{"formula": "ordered In0.5Ga1.5O3", "sg": "R3", "case": "uniaxially strained by -2.25% along [0001]", "xc": "DFT-PBEsol", "hole mass (harmonic mean over directions) [m_e]": 1.701, "energy relative to the unstrained cell [meV/atom]": 4.098, "uniaxial stress, positive in tension [GPa]": -5.277}
{"formula": "ordered Ga0.75Al0.25As0.75Sb0.25", "sg": "Cm", "xc": "DFT-PBEsol", "hole mass (harmonic mean over directions) [m_e]": 0.081}
{"formula": "Ge3Si3N8", "sg": "C2", "xc": "DFT (LDA)", "remark": "doubtful", "hole mass (harmonic mean over directions) [m_e]": 1.374}
{"formula": "sphalerite-type CdTe", "xc": "DFT-PBE", "hole mass (harmonic mean over directions) [m_e]": 0.158, "measured": "hole mass 0.66 m_e (zincblende, 77 K)"}
{"formula": "wurtzite MgTe", "sg": "P63mc", "case": "+3% uniaxial strain along [1-100], other dimensions held", "xc": "DFT-PBEsol", "hole mass (harmonic mean over directions) [m_e]": 0.437, "energy relative to the unstrained cell [meV/atom]": 4.766, "uniaxial stress, positive in tension [GPa]": 1.532}
{"formula": "ordered In0.25Ga0.75Se0.75S0.25", "sg": "P3m1", "case": "(0001)-plane biaxial strain: +0.75%", "xc": "PBE+D3(BJ)", "hole mass (harmonic mean over directions) [m_e]": 0.214, "energy relative to the unstrained cell [meV/atom]": 0.775, "mean in-plane stress, positive in tension [GPa]": 0.749}
{"formula": "ordered Ba0.5Sr0.5ZrO3", "sg": "P4/mmm", "xc": "DFT-r2SCAN", "remark": "doubtful", "hole mass (harmonic mean over directions) [m_e]": 1.301}
{"formula": "Cu2PbO2 (copper lead oxide)", "sg": "C2/c", "xc": "SCAN", "remark": "doubtful", "hole mass (harmonic mean over directions) [m_e]": 1.662}
{"formula": "NaSrIn3P4 (sodium strontium indium phosphide)", "sg": "P-43m", "xc": "DFT-PBE", "remark": "doubtful: the gap is so narrow that the bands may be inverted", "hole mass (harmonic mean over directions) [m_e]": 0.161}
{"formula": "ordered CuIn0.5Ga0.5O2", "sg": "P-3m1", "xc": "PW91", "remark": "doubtful", "hole mass (harmonic mean over directions) [m_e]": 3.138}
{"formula": "marcasite RuP2", "case": "uniaxially strained by +3% along [100]", "xc": "DFT-PBEsol", "remark": "doubtful: the gap is so narrow that the bands may be inverted", "hole mass (harmonic mean over directions) [m_e]": 0.243}
{"formula": "InGaAl2O6", "sg": "R3", "case": "-2% biaxial strain in the (10-10) plane", "xc": "PBE+D3(BJ)", "remark": "doubtful", "hole mass (harmonic mean over directions) [m_e]": 1.796}
{"formula": "ordered Ba0.5Sr0.5H2", "sg": "P4/mmm", "xc": "DFT-PBE", "hole mass (harmonic mean over directions) [m_e]": 0.376}
{"formula": "KLaSn2O6 (potassium lanthanum tin oxide)", "sg": "P4/mmm", "xc": "DFT (LDA)", "remark": "doubtful", "hole mass (harmonic mean over directions) [m_e]": 2.112}
{"formula": "ordered Mg0.2Hg0.2Cd0.6S", "sg": "R3m", "xc": "DFT-PBEsol", "hole mass (harmonic mean over directions) [m_e]": 0.273}
{"formula": "ordered Hf0.75Zr0.25O2", "sg": "Cmmm", "case": "at 5 gigapascals", "xc": "DFT-PBEsol", "remark": "doubtful", "hole mass (harmonic mean over directions) [m_e]": 0.702}